DFT results

| Formula | System | Functional | Remark | ΔE relative to on-surface H [eV] |
|---|---|---|---|---|
| subsurface interstitial H under the Si-terminated PtSi(011) surface | axes b < a < c, the most weakly bound atom of an adsorbed layer of 10.1 H atoms/nm² (8 per cell), with the others left on the surface, most stable site up to 2.37 Å deep | RPBE on rescaled rev-vdW-DF2 geometries | the same calculation in rev-vdW-DF2 missed its lab check on pure metals; reference state: metastable, as a structure with two adatoms bonded lies lower | 1.04 |
| atomic hydrogen occupying a subsurface interstice of silicon/titanium-terminated Ti5Si3(0001) | the most weakly bound atom of an adsorbed layer of 10.4 H atoms/nm² (5 per cell), with the others left on the surface, most stable site up to 2.15 Å deep | RPBE on rescaled rev-vdW-DF2 geometries | the same calculation in rev-vdW-DF2 missed its lab check on pure metals | -0.36 |